Relaxed structures from a DFT study of cyclo[CCCHCH(O)CHCH] adsorbed on Ir(100)

They can include metastable forms and reference structures, such as a clean host or a free molecule. Learned potentials proposed many of the starting structures, and made any amorphous part.

A slab (C6H4Ir80O), relaxed in rev-vdW-DF2 with the first 48 atoms held:
91
Lattice="10.9144 0 0 0 10.9144 0 0 0 25" pbc="T T F"
Ir 0 0 6
Ir 2.729 0 6
Ir 5.457 0 6
Ir 8.186 0 6
Ir 0 2.729 6
Ir 2.729 2.729 6
Ir 5.457 2.729 6
Ir 8.186 2.729 6
Ir 0 5.457 6
Ir 2.729 5.457 6
Ir 5.457 5.457 6
Ir 8.186 5.457 6
Ir 0 8.186 6
Ir 2.729 8.186 6
Ir 5.457 8.186 6
Ir 8.186 8.186 6
Ir 1.364 1.364 7.929
Ir 4.093 1.364 7.929
Ir 6.822 1.364 7.929
Ir 9.55 1.364 7.929
Ir 1.364 4.093 7.929
Ir 4.093 4.093 7.929
Ir 6.822 4.093 7.929
Ir 9.55 4.093 7.929
Ir 1.364 6.822 7.929
Ir 4.093 6.822 7.929
Ir 6.822 6.822 7.929
Ir 9.55 6.822 7.929
Ir 1.364 9.55 7.929
Ir 4.093 9.55 7.929
Ir 6.822 9.55 7.929
Ir 9.55 9.55 7.929
Ir 0 0 9.859
Ir 2.729 0 9.859
Ir 5.457 0 9.859
Ir 8.186 0 9.859
Ir 0 2.729 9.859
Ir 2.729 2.729 9.859
Ir 5.457 2.729 9.859
Ir 8.186 2.729 9.859
Ir 0 5.457 9.859
Ir 2.729 5.457 9.859
Ir 5.457 5.457 9.859
Ir 8.186 5.457 9.859
Ir 0 8.186 9.859
Ir 2.729 8.186 9.859
Ir 5.457 8.186 9.859
Ir 8.186 8.186 9.859
Ir 1.367 1.356 11.805
Ir 4.092 1.365 11.802
Ir 6.82 1.369 11.814
Ir 9.548 1.36 11.82
Ir 1.36 4.083 11.802
Ir 4.104 4.083 11.802
Ir 1.35 6.83 11.817
Ir 4.089 6.816 11.794
Ir 6.83 6.801 11.815
Ir 9.557 6.815 11.826
Ir 1.36 9.554 11.837
Ir 4.082 9.557 11.804
Ir 6.809 9.566 11.803
Ir 9.567 9.555 11.822
Ir 6.848 4.103 11.861
Ir 9.526 4.104 11.856
Ir 2.742 0.009 13.638
Ir 5.442 0.006 13.637
Ir 0.008 2.708 13.633
Ir 2.734 2.726 13.633
Ir 5.451 2.721 13.638
Ir 0.053 5.397 13.63
Ir 2.749 5.447 13.626
Ir 5.426 5.456 13.639
Ir 2.757 8.181 13.625
Ir 5.432 8.181 13.605
Ir 8.126 8.176 13.618
Ir 8.165 0.005 13.75
Ir 0.018 0.065 13.738
Ir 8.183 2.689 13.661
Ir 8.2 5.495 13.772
Ir 0.067 8.052 13.853
C 8.862 9.553 15.144
C 10.309 9.683 15.163
O 8.563 5.941 15.693
C 8.202 8.385 15.708
C 10.535 7.397 15.914
C 0.204 8.718 15.877
C 9.043 7.19 16.186
H 7.208 8.48 16.155
H 1.206 8.945 16.247
H 0.247 6.589 16.308
H 8.944 7.093 17.29

A slab (C6H4Ir80O), relaxed in rev-vdW-DF2 with the first 48 atoms held:
91
Lattice="10.9144 0 0 0 10.9144 0 0 0 25" pbc="T T F"
Ir 0 0 6
Ir 2.729 0 6
Ir 5.457 0 6
Ir 8.186 0 6
Ir 0 2.729 6
Ir 2.729 2.729 6
Ir 5.457 2.729 6
Ir 8.186 2.729 6
Ir 0 5.457 6
Ir 2.729 5.457 6
Ir 5.457 5.457 6
Ir 8.186 5.457 6
Ir 0 8.186 6
Ir 2.729 8.186 6
Ir 5.457 8.186 6
Ir 8.186 8.186 6
Ir 1.364 1.364 7.929
Ir 4.093 1.364 7.929
Ir 6.822 1.364 7.929
Ir 9.55 1.364 7.929
Ir 1.364 4.093 7.929
Ir 4.093 4.093 7.929
Ir 6.822 4.093 7.929
Ir 9.55 4.093 7.929
Ir 1.364 6.822 7.929
Ir 4.093 6.822 7.929
Ir 6.822 6.822 7.929
Ir 9.55 6.822 7.929
Ir 1.364 9.55 7.929
Ir 4.093 9.55 7.929
Ir 6.822 9.55 7.929
Ir 9.55 9.55 7.929
Ir 0 0 9.859
Ir 2.729 0 9.859
Ir 5.457 0 9.859
Ir 8.186 0 9.859
Ir 0 2.729 9.859
Ir 2.729 2.729 9.859
Ir 5.457 2.729 9.859
Ir 8.186 2.729 9.859
Ir 0 5.457 9.859
Ir 2.729 5.457 9.859
Ir 5.457 5.457 9.859
Ir 8.186 5.457 9.859
Ir 0 8.186 9.859
Ir 2.729 8.186 9.859
Ir 5.457 8.186 9.859
Ir 8.186 8.186 9.859
Ir 9.525 1.346 11.842
Ir 1.362 1.371 11.804
Ir 4.112 1.365 11.838
Ir 6.813 1.369 11.838
Ir 1.368 4.088 11.803
Ir 4.097 4.101 11.821
Ir 6.811 4.105 11.824
Ir 9.558 4.085 11.801
Ir 1.366 6.814 11.8
Ir 4.089 6.812 11.806
Ir 6.843 6.827 11.832
Ir 9.559 6.81 11.82
Ir 9.525 9.546 11.833
Ir 1.359 9.558 11.79
Ir 4.099 9.569 11.797
Ir 6.827 9.558 11.815
Ir 0.022 0.003 13.638
Ir 2.702 0.002 13.629
Ir 0.004 2.73 13.637
Ir 2.721 2.737 13.636
Ir 8.184 2.743 13.634
Ir 0.018 5.441 13.631
Ir 2.719 5.456 13.638
Ir 0.057 8.182 13.615
Ir 2.712 8.192 13.607
Ir 5.409 8.233 13.632
Ir 8.196 0.022 13.713
Ir 5.448 2.764 13.651
Ir 8.198 5.371 13.714
Ir 5.369 10.903 13.714
Ir 5.442 5.501 13.773
Ir 8.347 8.258 13.868
C 6.208 6.936 15.147
C 7.625 6.655 15.156
O 6.628 10.585 15.339
C 5.698 8.206 15.698
C 8.545 7.501 15.876
C 8.137 8.871 15.962
C 6.703 9.313 16.094
H 9.532 7.157 16.19
H 4.747 8.219 16.238
H 8.868 9.593 16.34
H 6.494 9.628 17.135
